Computed values

With r2SCAN+SOC, we obtain for MgFePt2 in P4/mmm ((001)-plane biaxial strain: +1%) a magnetization M of 0.9 μB per atom.